crystal; symmetry; system; measured; method; remark; result
RbCa2TaO5; Immm; -; -; GGA-PBEsol; -; bulk modulus 118 GPa
SrCu2GeS2Se2; C2; -; -; PET-OMat-S (machine-learned potential); -; bulk modulus 37 GPa
WPtMo2S8; P-6m2; -; -; r2SCAN+D3(BJ); -; volume 18.3 Å³/atom
Ga3AlNAs3; Pmm2; -; -; GFN1-xTB (tight binding); without LO-TO splitting; highest zone-center phonon 380 cm-1
ZnSiO3 (zinc metasilicate); Ibam; -; ZnSiO3 (orthorhombic, Pbca): formation enthalpy -1232 kJ/mol; r2SCAN+D3(BJ); doubtful: it includes the strain energy of another functional's geometry; formation energy -2.45 eV/atom
CuGaC4P2N2; Cmm2; -; -; PET-OMAD-S (machine-learned potential); doubtful: the cell and its end members may not have kept one structure; energy of mixing from CuGaC4N4 and CuGaC4P4 in the P-43m structure -38.01 meV/atom
K4TlF5; I4; -; -; WC; -; formation energy -2.48 eV/atom
SnSe (tin monoselenide); P3m1; (0001) in-plane biaxial strain of +1.2%; -; LDA; "doubtful: it relaxed to a cell whose proportions differ from the given one's by over 8%; without LO-TO splitting"; highest zone-center phonon 152 cm-1
B7NP6; R3; -; -; r²SCAN; -; "density 3.043 g/cm³; mean distance to the nearest neighbour 1.828 Å; lattice constant a 8.254 Å; lattice constant c 7.645 Å; mean distance from the P site to its 4 nearest neighbours 1.961 Å"
W; Pm-3n; -0.75% biaxial strain in the (001) plane; -; spline MEAM (force field); without LO-TO splitting; highest zone-center phonon 258 cm-1
AgHg2I5; P1; -; -; r2SCAN+D3(BJ)-ATM; doubtful: it includes the strain energy of another functional's geometry; formation energy -0.52 eV/atom
ZrNiSb; P63mc; on the lattice of TiNiSb; -; r²SCAN; -; "density of states within about 0.2 eV of the Fermi level 0.447 states/eV per atom; Drude plasma energy (mean over directions) 2.653 eV; Drude plasma energy (in the basal plane) 1.581 eV; Drude plasma energy (along c) 4.014 eV; resistivity times mean free path, ρλ (mean over directions) 24.33 10⁻¹⁶ Ω m²; resistivity times mean free path, ρλ (in the basal plane) 70.77 10⁻¹⁶ Ω m²"